Computed values

[r²SCAN] LaPtGe2 (space group Immm): CIELAB lightness L* = 74, a* (CIELAB colour) = 0.00, CIELAB b* = 0.00, CIE 1976 a,b chroma = 0.00